Computed values

Calculations on SiH₄ adsorbed on the clean adatom–rest-atom reconstructed Ge(111)-(2×2) surface (undissociated, 0.60 molecules/nm²) with r2SCAN+rVV10 (remark: this method missed its lab check) yield a ΔE_ads (negative means binding) of -0.26 eV.